DFT results

formula, system, functional, remark, "log10(r_net / s⁻¹) per site at 150 °C, competing reactions neglected", "log10(r_net / s⁻¹) per site at 250 °C, competing reactions neglected", "log10(r_net / s⁻¹) per site at 350 °C, competing reactions neglected"
amorphous SiO₂ surface with an OH density of 4.1 nm⁻², "reaction [C5H9O2]* + Hf(NMe2)4 → NMe2* + [C5H9O2]Hf(NMe2)3 (Hf(NMe2)4 = tetrakis(dimethylamido)hafnium) at a full inhibitor layer of pivalic acid (bound by tBuCOOH + OH* → C5H9O2* + H2O; 2.8 per nm²), surface cell area 1.45 nm², p = 10 Pa", transition-state theory on rev-vdW-DF2//r²SCAN+rVV10, not checked against measurements; an unconfirmed saddle; one patch of a glass that a learned potential made; the slab has a lower form; with estimated vibrations, -23.1, -20.1, -18.1